rutile SnO$_2$, P substitutional on O, charge +3, P relaxed off the site, like an interstitial beside a vacancy
functional: r²SCAN
interatomic distance from P to each of its 2 nearest O among the neighbours of P and of its original site: 1.64 Å
spring constant for stretching between phosphorus and each of the 2 closest oxygen atoms adjacent to it or to its initial position: 19.0 eV/Å²
minimum phosphorus–tin separation within the combined coordination environment of P and its starting site: 2.39 Å
radial force constant for the shortest P–Sn contact (counting Sn atoms neighbouring P or its unrelaxed site): 15.0 eV/Å²
interatomic distance from P to each of its 2nd to 3rd nearest Sn among the neighbours of P and of its original site: 3.10 Å
P–Sn bond-stretching force constant k (2nd–3rd closest Sn among the neighbours of P and of its original site): 1.6 eV/Å²